Within r2SCAN+SOC, Hf$_{3}$Ti$_{2}$C$_{2}$N$_{3}$ in Imm2, orthorhombic is found to have an average DOS within approximately ±0.4 eV of the Fermi level of 0.296 states/eV per atom.

Within TASK, a nanosheet of InSb$_{5}$Se$_{4}$Te$_{5}$ in Cm, monoclinic (1 layer) is found to have a computed direct band gap of 1.033 eV.

A film, in (110) orientation, of FePd$_{2}$Zn (about 8 Å thick) was studied in vdW-DF-cx, where its average DOS within approximately ±0.2 eV of the Fermi level equals 0.655 states/eV per atom, its spin polarisation of the electronic states near the Fermi level equals -59.24 % and its largest atomic spin magnetic moment equals 3.219 Bohr magnetons.

Within DFT (LDA), MgBePbGeP$_{4}$ in I$\bar{4}$, tetragonal is found to have an atomic volume of 20.7 Å3/atom.

Within DFT-r2SCAN, a neutral Cd vacancy (site 1 of 3) in Cd$_{5}$S$_{3}$Se$_{2}$ in C2, monoclinic (30-atom cell, from the pure elements) is found to have an energy of formation of 3.84 eV.

Within DFT-PBEsol, Hf$_{3}$Mn$_{2}$Ag in P4/mmm, tetragonal is found to have an atomic volume of 16.5 Å3/atom.

Within PET-OMat-S+D3(BJ) (machine-learned potential), an As atom occupying a Sb lattice site (site 1 of 2) in In$_{5}$AlP$_{4}$Sb$_{2}$ in P3m1, trigonal (1 in 6) is found to have a substitutional energy of -0.60 eV.

Within DFT (LDA), an As atom occupying a S lattice site (2-fold site) in NaBS$_{2}$ in R$\bar{3}$c, rhombohedral (1 in 24) is found to have a net spin magnetisation per cell of 1 Bohr magnetons and a largest atomic spin magnetic moment of 0.667 Bohr magnetons.

Within DFT-r2SCAN, a neutral S antisite on the C site in Zr$_{3}$C$_{2}$S in P6$_{3}$/mmc, hexagonal (48-atom cell) is found to have an average DOS within approximately ±0.4 eV of the Fermi level of 0.287 states/eV per atom.

A (0001) slab of Fe$_{4}$Co$_{3}$ in R$\bar{3}$m, rhombohedral (17.0 Å film) was studied in DFT (LDA), where its largest atomic spin magnetic moment equals 2.915 Bohr magnetons.

A (010) slab of In$_{4}$HgTe$_{3}$ in P2/c, monoclinic (8.7 Å film) was studied in DFT-HSE06, where its work function equals 4.74 eV.

A Ga atom occupying an In lattice site (site 5 of 6) in In$_{6}$Al$_{2}$P$_{5}$Sb$_{3}$ in Pm, monoclinic (1 in 12) was studied in DFT (LDA) (remark: doubtful: it includes the strain energy of another functional's geometry), where its substitutional energy equals 0.02 eV.

Within DFT-PBEsol, Cd3Zn2SeTe4 in R3m is found to have a lowest Γ-point phonon frequency excluding acoustic modes (imaginary reported as negative) of 22.85 1/cm.

Re substituting for Hg in zinc-blende HgSe in F-43m (1 in 16) was studied in DFT-r2SCAN (remark: doubtful), where its substitutional energy equals 2.50 eV.

Within DFT-r2SCAN, a Co atom occupying a Pd lattice site (site 1 of 4) in Pd$_{20}$Te$_{7}$ in R$\bar{3}$, rhombohedral (1 in 20) is found to have an average DOS within approximately ±0.4 eV of the Fermi level of 0.430 states/eV per atom, a spin polarisation of the electronic states near the Fermi level of -3.10 %, a net spin magnetisation per cell of 2.033 Bohr magnetons and a largest atomic spin magnetic moment of 1.965 Bohr magnetons.

WN$_{2}$ in P6$_{4}$22, hexagonal was studied in DFT-HSE06, where its computed direct band gap equals 1.773 eV.

Within DFT-HSE06, the (100) surface of Cs2HgClBr3 in Immm (5.4 Å film) is found to have a computed bandgap energy of 2.78 eV.

Within DFT-PBEsol, BaZrNb$_{2}$O$_{8}$ in P$\bar{3}$m1, trigonal is found to have a bulk modulus B of 65 GPa.

A nanosheet of WMoS$_{2}$Te$_{2}$ in P2/m, monoclinic (1 layer) was studied in optB88-vdW (remark: doubtful: it includes the strain energy of another functional's geometry), where its ΔH$_{f}$ equals -0.37 eV per atom.

Within OFR2, La2Ru5Si4 in Fmmm is found to have an average DOS within approximately ±0.4 eV of the Fermi level of 0.353 states/eV per atom.

Within DFT-PBEsol, a film, in (100) orientation, of Y$_{2}$NBi (about 11 Å thick (on the ordered crystal's own axes), with Al for the outermost Y) is found to have a mean distance to the closest neighbouring atom of 2.365 angstrom, a thickness t measured between outermost atomic centres of 9.349 angstrom and a first-neighbor distance from a substitutional site to the film's host atoms of 1.921 angstrom.

A Ca atom occupying a Mg lattice site in MgY$_{2}$Rh in P4/mmm, tetragonal (1 in 8) was studied in DFT-PBEsol, where its substitutional energy equals 0.66 eV.

Within DFT-HSE06, Si substituting for C (site 4 of 4) in Ti4Ta3NbC8 in P-1 (1 in 16) (remark: doubtful: it includes the strain energy of another functional's geometry) is found to have a substitutional energy of 3.73 eV.

Ge substituting for S (site 3 of 4) in 6R-TaS2 in R3m (1 in 16) was studied in r2SCAN+D3(BJ), where its lattice parameter along the a axis equals 3.310 angstrom, its c-axis lattice parameter equals 36.04 angstrom, its mean dopant-site bond length (CN = 3) equals 2.834 angstrom and its volume change per atom equals -1.118 %.